Computed values

Crystal & Symmetry & Case & Theory & Remark & Result \\
\hline
amorphous InGaZnO4 of low density (4.75 g/cm³) & - & 96 O atoms, defect-free, quenched sample 7 & r2SCAN meta-GGA & such values missed their lab check; a learned potential made the glass & avg. ¹⁷O QCC magnitude (C_Q, all sites) 4.19 MHz; mean absolute ¹⁷O quadrupolar coupling constant C_Q over the 66 sites coordinated by 3 metal atoms 4.78 MHz; mean absolute ¹⁷O quadrupolar coupling constant C_Q over the 30 sites coordinated by 4 metal atoms 2.91 MHz \\
amorphous indium zinc oxide with an atomic In:Zn ratio of 1:1 & - & O atom (bonded to 1 In and 3 Zn; 3.31 Å from the defect) at interstitial H (charge -1; as a hydroxyl; nearest metals Zn at 2.5 Å, In at 2.6 Å, In at 2.7 Å, Zn at 2.8 Å and In at 2.8 Å) & LAK on r2SCAN geometries & such values missed their lab check; a learned potential made the glass; it may ionize in a larger cell; metals trap two of the electrons, and in HSE06 such forms are almost never as stable as charge +1; includes a lasting rearrangement of the glass; the sign means little, as η is near 1 & ¹⁷O C_Q 2.08 MHz \\
complex of added hydrogen and a trivalent silicon center (back-bonded to three C) near the interface in SiO2-covered 4H-SiC(1-100) & - & d = 0.4 Å into 4H-SiC from interface 2 & r2SCAN meta-GGA & one site in one model; a lower structure may be missing; the defect moves or rebonds away from this site; the same calculation in HSE06 missed its lab check & hydrogen binding energy (positive when bound, relative to the free atom) for a charge-conserving reaction at q = +1 1.74 eV \\
beta-gallium(III) oxide & C2/m & copper-for-gallium substitution (Cu_{Ga}), Ga site with 6 O ligands, mean bond length 2.00 Å, net spin moment 2 μB when the charge is 0 and 1 μB when it is -1 & HISS & the host also self-traps holes; such values missed their lab check & emission FWHM at 0 K for hole capture in charge state -1 0.54 eV \\